Computed values

compound  case  functional  remark  result
Ge-Ge bond oxidation by aqueous peracetic acid (Ge cluster model Ge(GeH₃)₂(OH)-GeH₃)  microsolvated by 3 additional waters, 1 mol/L etchant, concerted oxidation  ωB97M-V/SMD//B3LYP-D4  this method missed its lab check; B3LYP-D4 and ωB97M-V disagree, so the saddle may be misplaced; probably too high, as this functional overestimates saddles with a long O-O bond; ωB97M-V's barriers for Ge and SiGe are far above those from measured etch rates  Δ‡G at 25 °C (greatest increase from the reactants or any preceding local minimum) 132.0 kJ mol⁻¹; per-bond log10 TST rate (rate in s⁻¹) for 1 M etchant at T = 25 °C -10.3; log10 of the dilute-limit bimolecular TST rate constant per bond in M⁻¹ s⁻¹ at 25 °C -10.3
the aqueous cleavage of the B-O bond of [B(OH)F2-OSiH3]⁻ (a cluster model of borosilicate glass) by HF with H3O⁺  3 further explicit waters, etchant at 1 mol/L, its parts already together, dissociative path  DLPNO-CCSD(T)/CBS//B3LYP-D4 plus ωB97M-V/SMD solvation  this method missed its lab check  Δ‡G at 25 °C (greatest increase from the reactants or any preceding local minimum) 38.5 kJ mol⁻¹; log10(k_Eyring/s⁻¹) per bond at 25 °C with 1 mol/L pre-associated etchant 6.0
HCl-mediated Si–O bond scission in the SiO₂ model cluster Si(OH)₂F-OSiH₃ in water  3 additional explicit water molecules, 1 M preassociated etchant, alternative associative pathway, not the lowest path found  DLPNO-CCSD(T)/CBS//B3LYP-D4 plus ωB97M-V/SMD solvation  this method missed its lab check  Δ‡G at 25 °C (greatest increase from the reactants or any preceding local minimum) 89.7 kJ mol⁻¹
aqueous cleavage of the Si-N bond of Si(OPO(OH)2)(OH)2-NHSiH3 (a cluster model of nitride in phosphoric acid) by water (helped by H3PO4)  explicit solvation by 3 further H2O, 1 mol dm⁻³ etchant, by an associative mechanism  LC-ωPBE-D3(BJ)/SMD//B3LYP-D4  this method missed its lab check; ωB97M-V's Si-N barriers are far below those from measured etch rates  Δ‡G at 25 °C (greatest increase from the reactants or any preceding local minimum) 20.9 kJ mol⁻¹; per-bond log10 TST rate (rate in s⁻¹) for 1 M etchant at T = 25 °C 9.1
hydrolysis of the Ge-Ge bond in GeF₃-GeH₃ (a cluster model of germanium) in aqueous solution  3 further explicit waters, in pure water, a second alternative to the lowest path found, associative path  ωB97M-V/SMD//B3LYP-D4  this method missed its lab check; rough, as a constrained structure stands in for a saddle; ωB97M-V's barriers for Ge and SiGe are far above those from measured etch rates  Δ‡G at 25 °C (greatest increase from the reactants or any preceding local minimum) 201.0 kJ mol⁻¹
the aqueous cleavage of the Si-O bond of SiF3-OSi(OH)3 (a cluster model of SiO2) by NH2O⁻  3 further explicit waters, etchant at 1 mol/L, an alternative to the lowest path found, associative path  PBE0-D3(BJ)/SMD//B3LYP-D4  this method missed its lab check  Δ‡G at 25 °C (greatest increase from the reactants or any preceding local minimum) 59.7 kJ mol⁻¹
oxidative attack of H₂O₂ together with HCl on the Si–Si bond of the silicon model cluster Si(SiH₃)₂(OH)-SiH₃ in water  3 more explicit waters, c(etchant) = 1 mol/L, etchant preassembled, oxidation in multiple steps  r2SCAN-D4/SMD//B3LYP-D4  this method missed its lab check  Δ‡G at 25 °C (greatest increase from the reactants or any preceding local minimum) 89.2 kJ mol⁻¹; log10(k_Eyring/s⁻¹) per bond at 25 °C with 1 mol/L pre-associated etchant -2.8
the aqueous cleavage of the Si-N bond of Si(NHSiH3)2(NH2)-NHSiH3 (a cluster model of silicon nitride) by water (helped by H3PO4)  3 further explicit waters, etchant at 1 mol/L, an alternative to the lowest path found, associative path  ωB97M-V/C-PCM//B3LYP-D4  this method missed its lab check; ωB97M-V's Si-N barriers are far below those from measured etch rates  Δ‡G at 25 °C (greatest increase from the reactants or any preceding local minimum) 55.1 kJ mol⁻¹
the aqueous cleavage of the Si-H bond of Si(SiH3)(PH2)(OH)-H (a cluster model of silicon with phosphorus) by OH⁻  3 further explicit waters, etchant at 1 mol/L, an alternative to the lowest path found, associative path  PBE0-D3(BJ)/SMD//B3LYP-D4  this method missed its lab check  Δ‡G at 25 °C (greatest increase from the reactants or any preceding local minimum) 59.3 kJ mol⁻¹
aqueous cleavage of the Si-N bond of Si(OH)2-NH in the ring Si(OH)2NH(SiH2NH) (a cluster model of silicon nitride) by HF with H3O⁺  3 additional explicit water molecules, 1 M preassociated etchant, alternative associative pathway, not the lowest path found  ωB97M-V/SMD//B3LYP-D4  this method missed its lab check; rough, as a constrained structure stands in for a saddle; ωB97M-V's Si-N barriers are far below those from measured etch rates  Δ‡G at 25 °C (greatest increase from the reactants or any preceding local minimum) 15.3 kJ mol⁻¹
the aqueous cleavage of the Si-O bond of Si(CH(CH3)2)(OH)2-OSiH3 (a cluster model of a low-k film or a silane's monolayer) by acid hydrolysis with H3O⁺  3 further explicit waters, etchant at 1 mol/L, associative path  ωB97M-V/SMD//B3LYP-D4  this method missed its lab check; probably too high, as the hydronium must stay beside the bond  Δ‡G at 25 °C (greatest increase from the reactants or any preceding local minimum) 94.7 kJ mol⁻¹; per-bond log10 TST rate (rate in s⁻¹) for 1 M etchant at T = 25 °C -3.8; log10 of the dilute-limit bimolecular TST rate constant per bond in M⁻¹ s⁻¹ at 25 °C -3.8
cleavage of the Si–O bond by aqueous F⁻ in the Si(OH)F₂-OSiH₃ cluster model of SiO₂  explicit solvation by 6 further H2O, 1 mol dm⁻³ etchant, by an associative mechanism  ωB97M-V/C-PCM//B3LYP-D4  this method missed its lab check  Δ‡G at 25 °C (greatest increase from the reactants or any preceding local minimum) 56.4 kJ mol⁻¹; per-bond log10 TST rate (rate in s⁻¹) for 1 M etchant at T = 25 °C 2.9
HF₂⁻ attack on a Si(NH₂)₃-NHCH₃ cluster representing SiCN with Si–N bond rupture in aqueous medium  explicit solvation by 3 further H2O, 1 mol dm⁻³ etchant, by an associative mechanism  ωB97M-V/C-PCM//B3LYP-D4  this method missed its lab check; ωB97M-V's Si-N barriers are far below those from measured etch rates  Δ‡G at 25 °C (greatest increase from the reactants or any preceding local minimum) 46.2 kJ mol⁻¹; per-bond log10 TST rate (rate in s⁻¹) for 1 M etchant at T = 25 °C 4.7
HF-assisted B–F bond hydrolysis in aqueous [B(OH)F₂-F]⁻  3 more waters included explicitly, 1 mol dm⁻³ etchant, proceeds dissociatively  r2SCAN-D4/SMD//B3LYP-D4  this method missed its lab check; rough, as its top isn't a saddle  Δ‡G at 25 °C (greatest increase from the reactants or any preceding local minimum) 76.3 kJ mol⁻¹; per-bond log10 TST rate (rate in s⁻¹) for 1 M etchant at T = 25 °C -0.6
the aqueous cleavage of the Si-O bond of Si(OH)2F-OSi(OH)3 (a cluster model of SiO2) by OH⁻  3 further explicit waters, etchant at 1 mol/L, associative path  r2SCAN-D4/SMD//B3LYP-D4  this method missed its lab check  Δ‡G at 25 °C (greatest increase from the reactants or any preceding local minimum) 41.8 kJ mol⁻¹; per-bond log10 TST rate (rate in s⁻¹) for 1 M etchant at T = 25 °C 5.5
the aqueous cleavage of the Ge-O bond of Ge(OH)3-OSiH3 (a cluster model of SiGe's oxide) by OH⁻  3 further explicit waters, etchant at 1 mol/L, an alternative to the lowest path found, associative path  ωB97M-V/SMD//B3LYP-D4  this method missed its lab check  Δ‡G at 25 °C (greatest increase from the reactants or any preceding local minimum) 34.1 kJ mol⁻¹
the aqueous cleavage of the Si-H bond of SiH(SiH3)2-H (a cluster model of silicon) by NH2O⁻  3 further explicit waters, etchant at 1 mol/L, associative path  LC-ωPBE-D3(BJ)/SMD//B3LYP-D4  this method missed its lab check  Δ‡G at 25 °C (greatest increase from the reactants or any preceding local minimum) 75.0 kJ mol⁻¹; per-bond log10 TST rate (rate in s⁻¹) for 1 M etchant at T = 25 °C -0.3
Si etch reaction in which HO₂⁻(aq) cleaves the Si-Si bond of the model cluster Si(OH)₃-SiH₃ and retains its own O-O bond  explicit solvation by 3 further H2O, 1 mol dm⁻³ etchant, by an associative mechanism  PBE0-D3(BJ)/SMD//B3LYP-D4  this method missed its lab check  Δ‡G at 25 °C (greatest increase from the reactants or any preceding local minimum) 54.2 kJ mol⁻¹; per-bond log10 TST rate (rate in s⁻¹) for 1 M etchant at T = 25 °C 3.3
aqueous cleavage of the Si-H bond of SiH(SiH3)2-H (a cluster model of silicon) by HF with H3O⁺  with 3 extra waters treated explicitly, 1 mol L⁻¹ preassembled etchant, direct pathway involving no adduct  r2SCAN-D4/SMD//B3LYP-D4  this method missed its lab check  Δ‡G at 25 °C (greatest increase from the reactants or any preceding local minimum) 91.4 kJ mol⁻¹; log10(k_Eyring/s⁻¹) per bond at 25 °C with 1 mol/L pre-associated etchant -3.2
OH⁻ attack on an Y(OH)F(H₂O)-OY(OH)₂(H₂O) cluster representing Y₂O₃ with Y–O bond rupture in aqueous medium  hydrolysis in 1 M etchant with 3 extra explicit solvent waters  LC-ωPBE-D3(BJ)/SMD//B3LYP-D4  this method missed its lab check; the metal has fewer neighbors than in many solids, so may react far more easily than its film; the metal may hold too few waters; ωB97M-V's barriers on metals are below measured ones; forms with a further bridge, which can be much lower, were left out  Δ‡G at 25 °C (greatest increase from the reactants or any preceding local minimum) 38.1 kJ mol⁻¹; per-bond log10 TST rate (rate in s⁻¹) for 1 M etchant at T = 25 °C 6.1
the aqueous cleavage of the Si-N bond of Si(NH2)3-NHCH3 (a cluster model of SiCN) by OH⁻  3 further explicit waters, etchant at 1 mol/L, associative path  LC-ωPBE-D3(BJ)/SMD//B3LYP-D4  this method missed its lab check; ωB97M-V's Si-N barriers are far below those from measured etch rates  Δ‡G at 25 °C (greatest increase from the reactants or any preceding local minimum) 82.6 kJ mol⁻¹; per-bond log10 TST rate (rate in s⁻¹) for 1 M etchant at T = 25 °C -1.7
the aqueous cleavage of the Si-Si bond of Si(SiH3)(OH)2-SiH3 (a cluster model of silicon) by two HF  3 further explicit waters, etchant at 1 mol/L, its parts already together, an alternative to the lowest path found, associative path  LC-ωPBE-D3(BJ)/SMD//B3LYP-D4  this method missed its lab check  Δ‡G at 25 °C (greatest increase from the reactants or any preceding local minimum) 96.8 kJ mol⁻¹
the aqueous cleavage of the Si-N bond of Si(NHSiH3)3-NH2 (a cluster model of silicon nitride) by water (helped by H3PO4)  3 further explicit waters, etchant at 1 mol/L, an alternative to the lowest path found, associative path  ωB97M-V/C-PCM//B3LYP-D4  this method missed its lab check; ωB97M-V's Si-N barriers are far below those from measured etch rates  Δ‡G at 25 °C (greatest increase from the reactants or any preceding local minimum) 57.5 kJ mol⁻¹
HF₂⁻ attack on a Ge(SiH₃)₂F-SiH₃ cluster representing SiGe with Ge–Si bond rupture in aqueous medium  adduct-free direct pathway, 1 M etchant, 3 added explicit waters  LC-ωPBE-D3(BJ)/SMD//B3LYP-D4  this method missed its lab check; ωB97M-V's barriers for Ge and SiGe are far above those from measured etch rates  Δ‡G at 25 °C (greatest increase from the reactants or any preceding local minimum) 160.3 kJ mol⁻¹; per-bond log10 TST rate (rate in s⁻¹) for 1 M etchant at T = 25 °C -15.3
Si–Si bond scission by aqueous HF₂⁻ in SiH₂(OH)-Si(SiH₃)₂GeH₃ (SiGe cluster model)  explicit solvation by 3 further H2O, 1 mol dm⁻³ etchant, by an associative mechanism  ωB97M-V/C-PCM//B3LYP-D4  this method missed its lab check; rough, as its top isn't a saddle  Δ‡G at 25 °C (greatest increase from the reactants or any preceding local minimum) 91.0 kJ mol⁻¹; per-bond log10 TST rate (rate in s⁻¹) for 1 M etchant at T = 25 °C -3.2
the aqueous cleavage of the In-O bond of In(OH)2(H2O)-OGa(OH)2(H2O) (a cluster model of an oxide of In, Ga, Zn or Sn, such as IGZO or ITO) by HF with H3O⁺  3 further explicit waters, etchant at 1 mol/L, its parts already together, a path on which the metal first binds the new group  PBE0-D3(BJ)/SMD//B3LYP-D4  this method missed its lab check; the metal has fewer neighbors than in many solids, so may react far more easily than its film; the metal may hold too few waters; ωB97M-V's barriers on metals are below measured ones; forms with a further bridge, which can be much lower, were left out  Δ‡G at 25 °C (greatest increase from the reactants or any preceding local minimum) 46.6 kJ mol⁻¹; log10(k_Eyring/s⁻¹) per bond at 25 °C with 1 mol/L pre-associated etchant 4.6
HCl-mediated Hf–O bond scission in the HfO₂ model cluster Hf(OH)₂F-OHf(OH)₃ in water  extra explicit H2O: 3, etchant: 1 mol/L, preassociated, pathway: metal binds incoming ligand first  LC-ωPBE-D3(BJ)/SMD//B3LYP-D4  this method missed its lab check; the metal has fewer neighbors than in many solids, so may react far more easily than its film; the metal may hold too few waters; ωB97M-V's barriers on metals are below measured ones; forms with a further bridge, which can be much lower, were left out  Δ‡G at 25 °C (greatest increase from the reactants or any preceding local minimum) 56.5 kJ mol⁻¹; log10(k_Eyring/s⁻¹) per bond at 25 °C with 1 mol/L pre-associated etchant 2.9
the aqueous cleavage of the Si-H bond of SiH(SiH3)2-H (a cluster model of silicon) by water (helped by HF)  3 further explicit waters, etchant at 1 mol/L, an alternative to the lowest path found, direct path with no adduct  ωB97M-V/SMD//B3LYP-D4  this method missed its lab check  Δ‡G at 25 °C (greatest increase from the reactants or any preceding local minimum) 134.9 kJ mol⁻¹
the aqueous cleavage of the Si-N bond of Si(OH)-NH at a corner of the cage Si4(NH)6, whose other corners bear H (a cluster model of silicon nitride) by water (helped by H3PO4)  3 further explicit waters, etchant at 1 mol/L, a second alternative to the lowest path found, associative path  r2SCAN-D4/SMD//B3LYP-D4  this method missed its lab check; the vibrations don't confirm a saddle; ωB97M-V's Si-N barriers are far below those from measured etch rates  Δ‡G at 25 °C (greatest increase from the reactants or any preceding local minimum) 59.4 kJ mol⁻¹
the aqueous cleavage of the Si-N bond of Si(OH)3-NHSi(OH)3 (a cluster model of silicon nitride) by water (helped by H3PO4)  3 further explicit waters, etchant at 1 mol/L, associative path  LC-ωPBE-D3(BJ)/SMD//B3LYP-D4  this method missed its lab check; ωB97M-V's Si-N barriers are far below those from measured etch rates  Δ‡G at 25 °C (greatest increase from the reactants or any preceding local minimum) 46.8 kJ mol⁻¹; per-bond log10 TST rate (rate in s⁻¹) for 1 M etchant at T = 25 °C 4.6
the aqueous cleavage of the Si-Cl bond of Si(SiH3)3-Cl (a cluster model of silicon after a halogen's etch) by F⁻  no further explicit waters, etchant at 1 mol/L, direct path with no adduct  PBE0-D3(BJ)/SMD//B3LYP-D4  this method missed its lab check; rough, as its top isn't a saddle; with so few waters the separated reactants lie too high, so the etchant seems too reactive  Δ‡G at 25 °C (greatest increase from the reactants or any preceding local minimum) 24.0 kJ mol⁻¹; per-bond log10 TST rate (rate in s⁻¹) for 1 M etchant at T = 25 °C 8.6
cleavage of the Si–N bond of the silicon nitride cluster model SiF₃-NHSiH₃ by H₃PO₄ in aqueous solution  explicit solvation by 3 further H2O, 1 mol dm⁻³ etchant, by an associative mechanism  DLPNO-CCSD(T)/CBS//B3LYP-D4 plus ωB97M-V/SMD solvation  this method missed its lab check; ωB97M-V's Si-N barriers are far below those from measured etch rates  Δ‡G at 25 °C (greatest increase from the reactants or any preceding local minimum) 43.4 kJ mol⁻¹; per-bond log10 TST rate (rate in s⁻¹) for 1 M etchant at T = 25 °C 5.2